Crystal, System, Functional, Remark, "Core-level Ir 4f7/2 binding energy (from the Fermi level, calibrated to one measured line) [eV]", Core-level Ir 4f7/2 binding-energy shift (relative to the substrate's own line) [eV], Initial-state part of the Ir 4f7/2 shift (relative to the substrate's own line) [eV], Final-state (screening) part of the Ir 4f7/2 shift (relative to the substrate's own line) [eV]
bare Ir(111), "surface Ir atom (bonded to 9 Ir, and to 2 N of the adsorbate; 0.3 Å above the adsorbate-free surface's top heavy atom) beside the adsorbed product of the step N2H4 → NH2* + NH2* (N2H4 dissociates at its N-N bond), coverage 0.98 per nm²", r2SCAN ΔSCF on r2SCAN+rVV10 geometries, the product may have lower forms, 60.96, 0.15, 0.04, 0.11